At the harmonic transition-state theory on r²SCAN+rVV10//rev-vdW-DF2 level, splitting of surface-bound Ir(CH₃C(O)CC(CH₃)O)(CO)₂ into surface-bound Ir(CO)₂ and CH₃C(O)CC(CH₃)O on iridium(111) (remark: the same calculation in rev-vdW-DF2 missed its lab check on barriers) shows a log10 of the forward rate constant in s⁻¹ (200 °C) of 8.4, a log10 of the forward rate constant in s⁻¹ (300 °C) of 9.3, a log10 of the forward rate constant in s⁻¹ (400 °C) of 10.0 and a log10 of the backward rate constant in s⁻¹ (300 °C, per site at unit coverages) of 9.3.
At the harmonic transition-state theory on rev-vdW-DF2 level, TiF₃_ads → TiF₂_ads + F_ads on aluminum-terminated Al₃Ti(110) (remark: this method missed its lab check on barriers) shows a log10 of the forward rate constant in s⁻¹ (200 °C) of 6.2, a log10 of the forward rate constant in s⁻¹ (300 °C) of 7.4, a log10 of the forward rate constant in s⁻¹ (400 °C) of 8.3 and a log10 of the backward rate constant in s⁻¹ (300 °C, per site at unit coverages) of 10.9.
At the harmonic transition-state theory on rev-vdW-DF2 level, the CH₂ICHO + O → CH₂ICO + OH reaction with all species adsorbed on Ru(0001) (remark: this method missed its lab check on barriers; only an estimate, as no saddle converged; a reactant or product has no intact minimum) shows a log10 of the forward rate constant in s⁻¹ (200 °C, per site at unit coverages) of 4.6, a log10 of the forward rate constant in s⁻¹ (300 °C, per site at unit coverages) of 6.3 and a log10 of the forward rate constant in s⁻¹ (400 °C, per site at unit coverages) of 7.4.
According to harmonic transition-state theory on rev-vdW-DF2, the surface reaction CHOH(ad) → CH(ad) + OH(ad) on Si-terminated TiSi₂(021) (C49 phase, axis order a < c < b) (remark: this method missed its lab check on barriers) has a log10 of the forward rate constant in s⁻¹ (200 °C) of 6.4, a log10 of the forward rate constant in s⁻¹ (300 °C) of 7.6, a log10 of the forward rate constant in s⁻¹ (400 °C) of 8.4 and a log10 of the backward rate constant in s⁻¹ (300 °C, per site at unit coverages) of -12.0.